Simulation summary

When CuNiRh in P3m1 is calculated with PBEsol, the compression modulus is 220 GPa.
We ran PBEsol on Ir₃FeRb₂As₄ in C222 and found that its compression modulus is 55 GPa.
We ran HSE06 on Mo₃Zr₃N₄ in R32 (remark: without LO-TO splitting) and found that its maximum zone-center phonon frequency (no LO-TO splitting) is 633 1/cm.
When TaLa₂NaSO₅ in Pc is calculated with MACE-MPA-0+D3(BJ) (machine-learned potential), the atomic volume is 16.2 Å3/atom.